Simulation summary

Compound  Case  Method  Remark  Result
low-density amorphous InGaZnO4 (4.75 g/cm³)  O atom (neighbours Zn at 1.85 Å (which has 3 O), Ga at 1.90 Å (4 O), In at 2.12 Å (3 O); 2.68 Å from the defect) at an O vacancy (charge 0; the missing O was bonded to 2 In and 1 Zn; nearest metals In at 2.1 Å, In at 2.2 Å, Zn at 2.5 Å, Zn at 2.8 Å and Zn at 3.6 Å)  LAK on r²SCAN geometries  such values missed their lab check; a learned potential made the glass  ¹⁷O C_Q 4.48 MHz; electric field gradient asymmetry parameter 0.78
amorphous In-Ga-Zn oxide (In:Ga:Zn = 3:2:1)  O atom (bonded to 1 In and 2 Ga at 1.89 to 2.12 Å), defect-free, quenched sample 2  LAK on r²SCAN geometries  such values missed their lab check; a learned potential made the glass  ¹⁷O C_Q 3.31 MHz
In-Ga-O in the amorphous phase (In:Ga at. ratio 3:1)  O atom (bonded to 4 In at 2.14 to 2.40 Å), pristine structure from quench run 4  r²SCAN with semicore states  such values missed their lab check; a learned potential made the glass  ¹⁷O C_Q 3.37 MHz
amorphous indium gallium zinc oxide with an atomic ratio of In:Ga:Zn = 4:2:3  O atom (bonded to 2 In and 1 Ga at 1.81 to 2.12 Å), pristine structure from quench run 5  r²SCAN with semicore states  such values missed their lab check; a learned potential made the glass  ¹⁷O C_Q 4.70 MHz
amorphous In-Ga-Zn oxide (In:Ga:Zn = 5:1:3)  O atom (bonded to 1 In, 1 Ga and 2 Zn at 1.88 to 2.24 Å), defect-free, quenched sample 1  HSE06 on r²SCAN geometries  such values missed their lab check; a learned potential made the glass  ¹⁷O C_Q -3.25 MHz
In-Zn-O in the amorphous phase (In:Zn at. ratio 2:1)  O atom (bonded to 3 In and 1 Zn; 3.33 Å from the defect) at an O vacancy holding one H (charge -1; as H on metal; the missing O was bonded to 3 In and 1 Zn; nearest metals Zn at 1.8 Å, In at 1.8 Å, In at 2.2 Å, Zn at 2.9 Å and In at 3.2 Å)  HSE06 on r²SCAN geometries  such values missed their lab check; a learned potential made the glass; it may ionize in a larger cell; metals trap two of the electrons, and in HSE06 such forms are almost never as stable as charge +1  ¹⁷O C_Q 2.61 MHz
amorphous In-Ga-Zn oxide (In:Ga:Zn = 1:1:4)  O atom (bonded to 3 Zn; to 4 Zn without the defect; 1.81 Å from the defect) at interstitial H (charge -1; as a hydroxyl; nearest metals Zn at 2.2 Å, Zn at 2.7 Å, In at 2.7 Å, Zn at 2.7 Å and Zn at 2.8 Å)  DFT-r2SCAN  such values missed their lab check; a learned potential made the glass; it may ionize in a larger cell; metals trap two of the electrons, and in HSE06 such forms are almost never as stable as charge +1  ¹⁷O C_Q 3.73 MHz; electric field gradient asymmetry parameter 0.72
amorphous indium gallium zinc oxide with an atomic ratio of In:Ga:Zn = 2:1:2  O atom (bonded to 2 In and 2 Zn at 1.94 to 2.45 Å), pristine structure from quench run 1  r²SCAN with semicore states  such values missed their lab check; a learned potential made the glass; the sign means little, as η is near 1  ¹⁷O C_Q -0.78 MHz
amorphous indium gallium zinc oxide with an atomic ratio of In:Ga:Zn = 2:1:1  O atom (bonded to 2 In, 1 Ga and 1 Zn at 1.93 to 2.24 Å), pristine structure from quench run 3  r²SCAN with semicore states  such values missed their lab check; a learned potential made the glass  ¹⁷O C_Q -1.22 MHz
amorphous indium gallium zinc oxide with an atomic ratio of In:Ga:Zn = 2:2:1  O atom (bonded to 1 In, 2 Ga and 1 Zn at 1.88 to 2.34 Å), pristine structure from quench run 3  DFT-r2SCAN  such values missed their lab check; a learned potential made the glass  ¹⁷O C_Q 3.66 MHz; electric field gradient asymmetry parameter 0.88
amorphous In-Ga-Zn oxide (In:Ga:Zn = 1:4:1)  O atom (bonded to 2 Ga and 1 Zn at 1.81 to 2.00 Å), defect-free, quenched sample 2  LAK on r²SCAN geometries  such values missed their lab check; a learned potential made the glass  ¹⁷O C_Q 4.46 MHz
In-Ga-O in the amorphous phase (In:Ga at. ratio 1:2)  O atom (bonded to 3 Ga at 1.83 to 2.01 Å), pristine structure from quench run 2  DFT-r2SCAN  such values missed their lab check; a learned potential made the glass  ¹⁷O C_Q 5.07 MHz; electric field gradient asymmetry parameter 0.50